{"formula": "a free-standing (101) film of 8 cation layers cut from polar orthorhombic (Pca21) Hf0.5Zr0.5O2", "case": "polar axis c, Hf and Zr in alternate planes, with 1 × (O replaced by 2 Cl) on each face per 37 Å² cell", "xc": "PBEsol on r²SCAN+rVV10 geometries", "remark": "not checked against measurements; includes the effect of the field from its faces' net charge; the bare film is only metastable; it may have no barrier to the lower form; only metastable", "energy change from the bare film (per O replaced by 2 Cl, taking up HCl and giving off H2O, negative if favorable) [eV]": -2.447}
{"formula": "unsupported 8-cation-layer (101) slab cleaved from ferroelectric o-ZrO2 (Pca21)", "case": "bulk P along [001], NH-substituted surfaces (1 O replaced per 37 Å² on each)", "xc": "r²SCAN+rVV10", "remark": "not checked against measurements; includes the effect of the field from its faces' net charge; the bare film is only metastable; it may have no barrier to the lower form; only metastable", "energy change from the bare film (per O replaced by NH, taking up NH3 and giving off H2O, negative if favorable) [eV]": 0.951}
{"formula": "unsupported 8-cation-layer (101) slab cleaved from ferroelectric o-HfO2 (Pca21)", "case": "polar axis along c, 1×2 cell, F⁻ adsorption on the positive face and F-for-O substitution on the negative face, 3 of each per 73 Å² cell", "xc": "LDA on r²SCAN+rVV10 geometries", "remark": "not checked against measurements; includes the effect of the field from its faces' net charge; the bare film is only metastable", "energy change from the bare film (per pair of charges put on the faces, taking up HF and giving off H2O, negative if favorable) [eV]": -3.521}
{"formula": "a free-standing (001) film of 6 cation layers cut from θ (C2/m) Al2O3", "case": "indexed on a 11.8 × 2.9 × 5.6 Å cell, 2×1 cell, with 5 H2O taken up on each face per 34 Å² cell", "xc": "one-shot HSE06 on r²SCAN+rVV10 orbitals and geometries", "remark": "the same calculation in r2SCAN+rVV10 missed its lab check", "energy change from the bare film (per H2O taken up, negative if favorable) [eV]": -1.199}